Q: What does HISS give for an As_2O≡Ga• centre near the interface of Al$_2$O$_3$ on cation-terminated In$_{0.5}$Ga$_{0.5}$As(001) (0.5 Å into the In0.5Ga0.5As from interface 1, the upper cation-terminated (001) face of In0.5Ga0.5As against Al2O3, total charge 0, reaction: Ga• + HF → Ga-F + H) (remark: one path at one site in one model; the released atom ends up bonded, not free; an end point may not be fully relaxed; the path dips below its start; the reactants have a lower arrangement; not checked against measurements)?
A: The energy of the initial state relative to the neutral dangling bond alone and HF in the gas is -0.32 eV.